At the HSE06 on r2SCAN geometries level, slip by 1/3[1-100] on (0001) in indium phosphide (InP) [P6_3mc] (in the glide set) (remark: not checked against measurements) shows an unstable stacking energy, atoms relaxed only perpendicular to the fault plane of 1109 mJ/m² and a generalised stacking fault energy at complete slip, with relaxation restricted to the normal direction of -6.3 mJ/m².

At the r2SCAN-D4//ωB97X-D3(BJ) level, Cl⁻ formation from gaseous TaCl3(OH) by electron-induced ion-pair dissociation, leaving TaCl2(OH)⁺ (remark: not checked against measurements) shows a thermochemical threshold at 0 K of 7.90 eV.

At the r2SCAN-D4//ωB97X-D3(BJ) level, gaseous OsS (name: osmium monosulfide) (remark: the triplet is spin-contaminated, so the true gap may differ much) shows a ΔE(quintet → triplet) excluding zero-point energy of 0.11 eV.

At the RPBE//rev-vdW-DF2 level, SiCl2N(CH3)2 adsorbed at the (011) face of IrSi with Si termination (axis convention b < a < c) (remark: the same calculation in rev-vdW-DF2 missed its lab check) shows a formation energy relative to CH4(g), NH3(g), SiH4(g), HCl(g) and H2(g) of -0.56 eV.

According to HSE06 ΔSCF on r2SCAN+rVV10 geometries, a C atom (in C7H6O; bonded to 3 C) of reacted benzaldehyde (turned into C8H9O (with CH3 from the slab, on Si)) on α-cristobalite SiO2(101) with 2.4 OSiMe3 and 2.4 OH per nm² (coverage 0.61 per nm²) (remark: not checked against measurements; one of several forms of this termination; other products may be lower) has a core-level C 1s binding-energy shift (relative to C bonded to 3 C in gaseous benzaldehyde) of -1.54 eV.

At the PBEsol level, interstitial O at the 1/2⟨111⟩ screw dislocation in tantalum (Ta) [Im-3m] (Burgers vector 1/2⟨111⟩, line along ⟨111⟩, one defect per 8.5 Å of line) shows an O nearest-neighbour distance at the dislocation core of 2.07 Å, a Löwdin charge on O at the dislocation core of -0.49 e, a lowest-energy site to core center distance of 3.8 Å and an excess Voronoi cell volume at its preferred segregation site in the solute-free core of 1.2 %.

At the ωB97M-V//ωB97X-D3(BJ) level, the gas-phase dissociative electron attachment e⁻ + PH2(SMe) → PH2 + SMe⁻ (remark: not checked against measurements) shows a thermochemical threshold at 0 K of 0.95 eV.

At the PBE0-D3(BJ)//ωB97X-D3(BJ) level, the gas-phase dissociation ZnMe(NHMe) → ZnMe + NHMe (remark: not checked against measurements) shows a bond dissociation energy (BDE) at 0 K of 3.09 eV.

At the transition-state theory on optB88-vdW//r2SCAN+rVV10 level, the reaction aniline → C6H6N* + H* (by C-H scission) on bare Cu(110) surface (1.08 nm² cell, gas at 10 Pa) (remark: r2SCAN+rVV10 missed its lab check on sticking probabilities; with estimated vibrations) shows a log10 k_fwd (k_fwd in s⁻¹, adsorbed reactant) at 250 °C of 1.2.

According to RPBE//rev-vdW-DF2, the reaction MoCp2* + H* → Mo(Cp)* + CpH* on Mo(111) (remark: the saddle is only one stage's, and another may be higher; DFT didn't follow the whole path) has an activation energy E_a (reference: reactants adsorbed separately) of 1.39 eV.

According to RPBE//r2SCAN+rVV10, the reaction N-H* + Ti(NMe2)4 → N-Ti(NMe2)3* + HNMe2 (first ligand exchange) on β-phase Si3N4(0001) with surface group densities of 6.0 nm⁻² (NH2) and 6.0 nm⁻² (NH) (1.50 nm² cell) (remark: r2SCAN+rVV10 missed its lab check on barriers) has an activation barrier relative to the adsorbed state of 1.85 eV, a transition-state energy relative to the separated reactants of 2.44 eV and a reverse barrier height with respect to the products in their adsorbed state of 0.23 eV.

At the PBE0-D3(BJ)//ωB97X-D3(BJ) level, gaseous RuCl3(NH2) (name: amidotrichlororuthenium) (remark: not checked against measurements; a ground state's spin is unsure) shows an adiabatic electron affinity E_ea of 3.32 eV and a vertical photodetachment energy of the anion of 3.81 eV.

At the r2SCAN on r2SCAN+rVV10 geometries level, the reaction Mg-O + H2O → Mg-OH + H-O of one molecule with one Mg-O bond in amorphous MgSiO3 (at one 1.99 Å bond picked as typical, with the attacked Mg bonded to 5 O, and the leaving O to 1 Si and 2 Mg at angles of 121° and 145° to the bond) (remark: the same calculation in r2SCAN+rVV10 missed its lab check on reaction energies; a learned potential made the glass; other bonds change too; the search is unsure in glasses with a metal; the attacked bond doesn't fully break; the product is barely a minimum) shows a reaction energy relative to the gas-phase molecule and the pristine glass (negative = exothermic) of 0.67 eV.

According to HSE06, BaRu3Sn6 [Cmcm] (r2SCAN structure, axes c < a < b) has a resistivity–mean free path product for transport along a, constant-λ approximation of 39.4 ×10⁻¹⁶ Ω m², a ρλ along the b axis at constant λ of 308 ×10⁻¹⁶ Ω m², a c-axis ρ₀λ figure of merit in the constant-mean-free-path approximation of 19.6 ×10⁻¹⁶ Ω m² and a ρλ product (constant mean free path, from the direction-averaged conductivity) of 37.7 ×10⁻¹⁶ Ω m².

According to rev-vdW-DF2, Al/Sc-terminated Al3Sc(111) with adsorbed BO has a minimum adsorbate–surface B–Al distance of 2.25 Å, a minimum adsorbate–surface B–Sc distance of 2.41 Å, a minimum adsorbate–surface O–Sc distance of 2.16 Å and a B–O bond length in the adsorbate of 1.27 Å.

At the a collision-limit estimate on ωB97M-V//PBE0-D3(BJ) level, the gas-phase reaction SiCl2(py) → SiCl2 + pyridine (py: pyridine) (remark: not checked against measurements) shows a log10 of the upper-bound first-order rate constant (s⁻¹) in the high-pressure limit at 200 °C of 7.5, a log10 of the upper-bound first-order rate constant (s⁻¹) in the high-pressure limit at 300 °C of 9.4 and a log10 of the upper-bound first-order rate constant (s⁻¹) in the high-pressure limit at 400 °C of 10.7.

According to LDA on r2SCAN+rVV10 geometries, a ferroelectric o-phase (Pca21) Hf0.5Zr0.5O2 (001) layer between two grounded V-terminated VN (111) contacts (8 cation planes thick, ordered alloy, rock-salt VN strained to fit the film, abrupt single-domain model, polarization counted from cubic fluorite) (remark: the same calculation in r2SCAN+rVV10 missed its lab check; includes any change in the interface's bonding) has an n-type Schottky barrier for P away from the electrode relative to P toward it of -0.31 eV.

According to a collision-limit estimate on r2SCAN-D4//PBE0-D3(BJ), the gas-phase reaction CoCl2(OMe2) → CoCl2 + Me2O (remark: not checked against measurements) has a log10 of the upper-bound first-order rate constant (s⁻¹) in the high-pressure limit at 200 °C of 8.4, a log10 of the upper-bound first-order rate constant (s⁻¹) in the high-pressure limit at 300 °C of 9.8 and a log10 of the upper-bound first-order rate constant (s⁻¹) in the high-pressure limit at 400 °C of 10.8.

At the transition-state theory on rev-vdW-DF2//r2SCAN+rVV10 level, bis(ethylcyclopentadienyl)ruthenium adsorbed on a full inhibitor layer of butylamine (bound by BuNH2 → C4H10N* + ½ H2; 5.6 per nm²) on clean TiN(100) (1.78 nm² cell, gas at 10 Pa) (remark: not checked against measurements; its electronic state is in doubt; with estimated vibrations) shows a log10 of the equilibrium site occupancy (fraction of sites) by the intact molecule at 250 °C, neglecting reactions of -11.1.

According to scalar-relativistic PBE0, the Ar–Rh pair (neutral atoms, isolated) (lowest electronic state found, head-on collision, by centre-of-mass energy) (remark: not checked against measurements) has a distance of closest approach r_0 at E = 1 eV of 2.032 Å, a distance of closest approach r_0 at E = 3 eV of 1.815 Å, a distance of closest approach r_0 at E = 10 eV of 1.563 Å, a distance of closest approach r_0 at E = 30 eV of 1.304 Å, a distance of closest approach r_0 at E = 100 eV of 1.025 Å and a distance of closest approach r_0 at E = 300 eV of 0.801 Å.

According to r2SCAN, one impact of a neutral 15 eV Ar atom on pristine (-111) facet of m-HfO2 (incident along the normal, on a line that passes 0.80 Å from O 1.2 Å below the top and 1.59 Å from Hf 1.2 Å below the top, slab at 0 K, at the moment of the greatest force on the projectile) (remark: not checked against measurements; one trajectory, not a mean) has a PE vs. resting slab + distant projectile of 8.92 eV.

According to LAK on r2SCAN geometries, an O atom (bonded to 2 In and 2 Zn at 1.89 to 2.34 Å) in amorphous In-Ga-Zn oxide (In:Ga:Zn = 3:1:2) (defect-free, quenched sample 7) (remark: such values missed their lab check; a learned potential made the glass) has a ¹⁷O quadrupolar coupling constant C_Q of 2.53 MHz.

At the r2SCAN level, CaF2-type cobalt disilicide (r2SCAN structure) shows a ⟨v_F⟩ of 8.18 ×10⁵ m/s.

At the ωB97M-V//r2SCAN+rVV10 level, the etch step *Ga + *AsH + HF(g) + HF(g) → *Ga-F + *AsH-H + HF(g) (HF splitting its H-F bond over Ga and AsH, with a second HF as the proton's relay) on GaAs(110), with one OH on each top Ga and one H on each top As (1.35 nm² cell) (remark: not checked against measurements; a better way to the gas may need less; the surface is metastable, as it has a lower form) shows an overall activation barrier including product desorption (maximum energy increase from any state to a subsequent one) of 2.55 eV.

According to HSE06-D3//r2SCAN+rVV10, CoCp2 adsorbed on bare AlN(10-10) (coverage 1.08 per nm², intact) (remark: not checked against measurements; partly dissociated, with a bond stretched by over 18%; a dense layer's value rather than a lone molecule's; at best metastable, as a reacted form is lower in r2SCAN+rVV10) has an energy of adsorption, negative when adsorption is favorable of -2.27 eV.

At the scalar-relativistic Hartree-Fock level, an isolated pair of neutral I and Bi atoms (lowest electronic state found, head-on collision, by centre-of-mass energy) (remark: not checked against measurements) shows a distance of closest approach r_0 at E = 300 eV of 1.068 Å, a distance of closest approach r_0 at E = 1000 eV of 0.798 Å and a distance of closest approach r_0 at E = 3000 eV of 0.582 Å.

At the transition-state theory on rev-vdW-DF2//r2SCAN+rVV10 level, tetraisopropoxohafnium adsorbed on bare W(110) surface (1.48 nm² cell) (remark: this method missed its lab check on desorption) shows a k_B T² d ln k_des/dT for molecular desorption at 250 °C of 3.39 eV, a log10 of the molecular desorption rate constant in s⁻¹ at 150 °C of -17.4, a log10 of the molecular desorption rate constant in s⁻¹ at 250 °C of -9.7, a log10 of the molecular desorption rate constant in s⁻¹ at 350 °C of -4.5 and a log10 of the molecular desorption rate constant in s⁻¹ at 450 °C of -0.7.

At the CCSD(T)//ωB97X-D3(BJ) level, the gas-phase dissociative electron attachment e⁻ + TiH2 → TiH + H⁻ (remark: not checked against measurements) shows a thermochemical threshold at 0 K of 2.07 eV.

At the LDA level, polar orthorhombic (Pca21) HfO2 with Sr on 3.12% of the cation sites and compensating vacancies on 1.56% of the O sites ((001) film at +3% biaxial strain, one quasi-random Hf31SrO63 cell) (remark: not checked against measurements) shows an a of 5.349 Å, a b lattice parameter of 5.132 Å and a c-axis lattice parameter of 4.929 Å.

At the r2SCAN level, a pair made of the C self-interstitial and antisite Si on the C sublattice in 4H-silicon carbide (4H polytype, charge 0, C1 symmetry, atom: the defect's C, with 1 C and 3 Si as neighbours) shows an on-site IFC along the stiffest principal axis (rest of the lattice fixed) of 53.7 eV/Å², a middle eigenvalue of the on-site force-constant matrix with all other atoms held fixed of 26.9 eV/Å² and a minimum principal value of the onsite force-constant tensor Φ_ii (all other atoms clamped) of 1.95 eV/Å².

According to r2SCAN, an O atom (bonded to 1 Ga and 2 Zn; 3.75 Å from the defect) at interstitial H (charge +1; as a hydroxyl; nearest metals Zn at 2.4 Å, In at 2.5 Å, Zn at 2.8 Å, Zn at 2.9 Å and Ga at 3.2 Å) in amorphous InGaZnO4 of low density (4.75 g/cm³) (remark: not checked against measurements; a learned potential made the glass; includes a lasting rearrangement of the glass; without the cell's charged background, about 0.2 eV higher per unit of positive charge; with the core hole its sign may differ) has a ΔE_B(O 1s, initial state) with respect to the pristine-film O average of -0.09 eV and an initial-state O 1s core-level shift (CLS) from the same atom's binding energy in the pristine structure of 0.04 eV.

According to LDA on r2SCAN+rVV10 geometries, a suspended 8-cation-layer-thick TiO2 membrane cut parallel to the (100) plane of anatase (I41/amd) (at -2% biaxial strain, bare) (remark: not checked against measurements; these methods wrongly put other TiO2 phases below rutile) has an energy relative to the bulk rutile (P42/mnm) phase without strain of 203.4 meV per cation and an energy of the equally strained crystal that it was cut from relative to the bulk rutile (P42/mnm) phase without strain of -30.9 meV per cation.